Calculations on NiAlSi in Cmce with r²SCAN yield an E_p,mid/E_p,max of the three principal plasma energies of 0.99, a solar absorptance of a flat surface of 42 %, a T_vis (daylight, 10 nm thick film) of 26 %, a Q_LSP (−ε′/ε″) at 800 nm of 0.25, a R(800 nm) of 58 % and a 800 nm reflectivity contrast between light polarizations of 1 points.